DFT results

According to HSE06 on r2SCAN geometries, a Zn atom (bonded to 4 O; 2.47 Å from the defect) at interstitial H (charge -1; as a hydroxyl; nearest metals Ga at 2.4 Å, Zn at 2.5 Å, Ga at 2.7 Å, In at 2.9 Å and Zn at 3.0 Å) in InGaZnO4 in a low-density amorphous state at 5.53 g/cm³ (remark: such values missed their lab check; a learned potential made the glass; metals trap two of the electrons, and in HSE06 such forms are almost never as stable as charge +1; includes a lasting rearrangement of the glass) has a ⁶⁷Zn quadrupole coupling constant (C_Q) of 23.0 MHz.